Calculated properties

* amorphous SiO2 with 4.1 OH/nm², reaction O-H* + Ru(acac)2(CO)2 → O-Ru(acac)(CO)2* + Hacac (Ru(acac)2(CO)2 = bis(acetylacetonato)dicarbonylruthenium) at a full inhibitor layer of bis(dimethylamino)dimethylsilane (bound by SiMe2(NMe2)2 + H* → SiC4H12N* + C2H7N; 2.1 per nm²), less one molecule per cell,, 1.45 nm² cell: ωB97M-V//r2SCAN+rVV10 (remark: not checked against measurements; one patch of a glass that a learned potential made; the reference layer relaxed to a lower form; the slab has a lower form) apparent activation energy relative to the separated reactants 0.51 eV, energy barrier with respect to the adsorbed state 1.83 eV, inhibitor-induced shift in transition-state energy (inhibited minus uninhibited surface, each at its best site) 0.74 eV, E(adsorbed products) − E(separated reactants) -0.23 eV, reaction energy between isolated reactants and isolated products 0.73 eV
* clean copper (111) surface, reaction [C2H5S]* + Ru(tmm)(CO)3 → [C2H5S]Ru(tmm)(CO)2* + CO (Ru(tmm)(CO)3 = tricarbonyl(trimethylenemethane)ruthenium) at a full inhibitor layer of ethanethiol (bound by EtSH → C2H5S* + ½ H2; 6.1 per nm²), less one molecule per cell,, 1.48 nm² cell: rev-vdW-DF2//r2SCAN+rVV10 (remark: not checked against measurements; from a constrained structure, not a true saddle) apparent activation energy relative to the separated reactants 1.72 eV, energy barrier with respect to the adsorbed state 2.16 eV
* bare TiN(100), reaction MoOF4 → MoOF3* + F* at a full inhibitor layer of bis(dimethylamino)dimethylsilane (bound by SiMe2(NMe2)2 → SiC4H12N* + C2H6N*; 1.1 per nm²), 1.78 nm² cell: optB88-vdW//r2SCAN+rVV10 (remark: not checked against measurements; its electronic state is in doubt) apparent activation energy relative to the separated reactants -3.31 eV, energy barrier with respect to the adsorbed state 1.19 eV, inhibitor-induced shift in transition-state energy (inhibited minus uninhibited surface, each at its best site) 0.23 eV, E(adsorbed products) − E(separated reactants) -4.24 eV
* clean ruthenium (0001) surface, reaction Ru(EtCp)(dmpd) → C14H19Ru* + H* (by C-H scission; Ru(EtCp)(dmpd) = (2,4-dimethylpentadienyl)(ethylcyclopentadienyl)ruthenium) at a full inhibitor layer of acetic acid (bound by AcOH → C2H3O2* + ½ H2; 7.6 per nm²), less one molecule per cell,, 1.57 nm² cell: r2SCAN+rVV10 (remark: not checked against measurements) apparent activation energy relative to the separated reactants 1.12 eV, energy barrier with respect to the adsorbed state 1.70 eV, inhibitor-induced shift in transition-state energy (inhibited minus uninhibited surface, each at its best site) 2.77 eV
* clean tungsten (110) surface, reaction [C2H5O]* + Ru(EtCp)2 → EtCp* + [C2H5O]Ru(EtCp) (Ru(EtCp)2 = bis(ethylcyclopentadienyl)ruthenium) at a full inhibitor layer of ethanol (bound by EtOH → C2H5O* + ½ H2; 6.7 per nm²), 1.48 nm² cell: optB88-vdW//r2SCAN+rVV10 (remark: not checked against measurements; an inhibitor lifts off the surface, over an unknown barrier; from a constrained structure, not a true saddle) apparent activation energy relative to the separated reactants 4.55 eV, energy barrier with respect to the adsorbed state 5.38 eV
* amorphous Al2O3 with 7.2 OH/nm², reaction O-[C3H9Si]* + Ru(EtCp)2 → O-Ru(EtCp)* + [C3H9Si]EtCp (Ru(EtCp)2 = bis(ethylcyclopentadienyl)ruthenium) at a full inhibitor layer of (dimethylamino)trimethylsilane (bound by SiMe3(NMe2) + H* → SiC3H9* + C2H7N; 2.7 per nm²), less one molecule per cell,, 1.11 nm² cell: ωB97M-V//r2SCAN+rVV10 (remark: not checked against measurements; one patch of a glass that a learned potential made; the slab has a lower form) apparent activation energy relative to the separated reactants 2.77 eV, energy barrier with respect to the adsorbed state 3.84 eV, E(adsorbed products) − E(separated reactants) 2.67 eV, reaction energy between isolated reactants and isolated products 3.76 eV
* amorphous HfO2 with 6.7 OH/nm², reaction HfCl4 → HfCl3* + Cl* at a full inhibitor layer of 3-hexyne (bound by hexyne + H* → C6H11*; 2.5 per nm²), 1.19 nm² cell: rev-vdW-DF2//r2SCAN+rVV10 (remark: not checked against measurements; a lower path may exist; includes a rearrangement of the surface; one patch of a glass that a learned potential made; the top may be a constrained point on the way into the layer) apparent activation energy relative to the separated reactants 0.27 eV, inhibitor-induced shift in transition-state energy (inhibited minus uninhibited surface, each at its best site) 2.03 eV
* amorphous Si3N4 with 4.3 NH2 and 4.3 NH per nm², reaction [C4H10N]H* + Hf(NMe2)4 → [C4H10N]Hf(NMe2)3* + HNMe2 (Hf(NMe2)4 = tetrakis(dimethylamido)hafnium) at a full inhibitor layer of butylamine (bound by BuNH2 → C4H11N*; 1.7 per nm²), 1.16 nm² cell: HSE06-D3(BJ)//r2SCAN+rVV10 (remark: not checked against measurements; an unconfirmed saddle; its edge-sharing tetrahedra may be unusually reactive; one patch of a glass that a learned potential made; other bonds change too; the slab has a lower form) apparent activation energy relative to the separated reactants -0.35 eV, energy barrier with respect to the adsorbed state 0.86 eV